Calculated properties

crystal  symmetry  functional  remark  formation enthalpy [eV atom⁻¹]  experiment
CsNaS  P4/nmm  r²SCAN  -  -1.30  -
Zn3In2Se6  R3  PBEsol+D3  -  -0.56  -
VPd  Pmma  LDA  -  -0.21  -
TaPdNi2Ge2  P4mm  rMS-RPBEl  doubtful: it includes the strain energy of another functional's geometry  -0.37  -
Ni2GeS4  I-42m  TM  doubtful: it includes the strain energy of another functional's geometry  -0.26  -
BaZn2O3  #71  MACE-MPA-0 (machine-learned potential)  -  -1.91  -
Ga6AlP3Sb4  #160  LDA  doubtful: it includes the strain energy of another functional's geometry  -0.19  -
YScInGaN4  #6  GGA-PBEsol  -  -0.85  -
Cu2ZnGeS2Se2  #42  GGA-PBEsol  -  -0.41  -
PdNiIn2  #225  PET-OMat-S (machine-learned potential)  -  -0.27  -
Mg2NbPd3  P4/mmm  r²SCAN  -  -0.56  -
K2TiBr4Cl2  #139  PET-OMat-S (machine-learned potential)  -  -1.72  -
TiVW2N4  Pmm2  optPBE-vdW  doubtful: it includes the strain energy of another functional's geometry  -0.89  -
NaLiRb2S2  #5  GGA-PBEsol  -  -0.97  -
AgYTe2  #160  vdW-DF2  -  -0.80  -
Heusler Co2FeSn  #225  GGA-PBEsol  -  -0.02  -
ScLa2Y  #123  PET-OMAD-S (machine-learned potential)  doubtful: it relaxed to a cell whose proportions differ from the given one's by over 8%  0.15  -
HgZn4Te5  P3m1  r2SCAN+rVV10  -  -0.43  -
LaNbS4  #88  MACE-MPA-0 (machine-learned potential)  -  -1.33  -
CaMg2NSb  #123  r2SCAN+D3(BJ)  -  -0.95  -
strontium orthogermanate  #70  r2SCAN+D3(BJ)-ATM  -  -2.77  -
ScZr2N  #65  r2SCAN+SOC  -  -1.01  -
HfZr2SSe5  #156  PET-OMat-S (machine-learned potential)  doubtful: it includes the strain energy of another functional's geometry  -1.38  -
AlPS2Se2  #5  HSE  doubtful: it includes the strain energy of another functional's geometry  -0.56  -
InScTi2Ag2  #107  r²SCAN  -  -0.12  -
SrCaAlTaO6  #216  r2SCAN+D3(BJ)  -  -3.39  -
WRh2Al  #123  r²SCAN  -  -0.64  -
ferroelectric lithium niobate  #161  r²SCAN  -  -2.80  formation enthalpy -1365.2 kJ/mol (hexagonal, 298 K)
Pt5Pd3  #166  PET-MAD-S 1.6 (machine-learned potential)  -  -0.06  -
SrBiBS4  #12  LDA  doubtful: it includes the strain energy of another functional's geometry  -0.99  -
PbZnSe2  #186  r²SCAN  -  -0.60  -
Pb2HfTiO6  Imm2  MS0  -  -2.49  -